Calculations on Al substituting for As in ScPd5As (P4/mmm) (1 in 4) with LDA (remark: doubtful: it includes the strain energy of another functional's geometry) yield a substitution energy E$_{sub}$ of -0.79 eV.

Calculations on As$_\text{Ge}$ (site 3 of 4) in GeSiC (P1, triclinic) (1 out of 8) with r2SCAN+SOC (remark: doubtful: it includes the strain energy of another functional's geometry) yield a substitution energy E$_{sub}$ of 0.53 eV.

Calculations on Cd substituting for Cu in Cu3AsS4 (P-43m) (1 in 12) with PBEsol yield a substitution energy E$_{sub}$ of -0.10 eV.

With r²SCAN, we obtain for Cl$_\text{Se}$ in Cd$_2$Hg$_2$S$_3$Se (Pm, monoclinic) (1 out of 4) a substitution energy E$_{sub}$ of -0.19 eV.

With optPBE-vdW, we obtain for S$_\text{Se}$ in Y$_6$Te$_3$Se$_2$ (C2/m, monoclinic) (1 out of 6) (remark: doubtful: it includes the strain energy of another functional's geometry) a substitution energy E$_{sub}$ of -0.64 eV.

With PBEsol, we obtain for a vanadium-on-Al substitution in AlSb (aluminum antimonide) (1 out of 16) a substitution energy E$_{sub}$ of 1.83 eV.

With r²SCAN, we obtain for S substituting for N in WN2 (Fd-3m) (1 in 16) a substitution energy E$_{sub}$ of 0.32 eV.

With r2SCAN+rVV10, we obtain for S$_\text{O}$ in antiperovskite Ba$_3$SnO (1 out of 8) a substitution energy E$_{sub}$ of 2.15 eV.